- Ga<sub>5</sub>Sn<sub>3</sub> (P4/mmm, No. 123): PET-OMAD-S (machine-learned potential) enthalpy of formation 0.04 eV atom⁻¹
- LiSbO2 (P4/nmm): r2SCAN+D3(BJ) strong-absorption onset (α = 10 μm⁻¹) 1.532 eV, power reflection coefficient at 589 nm 21.20 %, optical constant n at 589 nm 2.510, optical constant k at λ = 589 nm 0.649, optical constant n at 193 nm 1.632, optical constant k at λ = 193 nm 1.127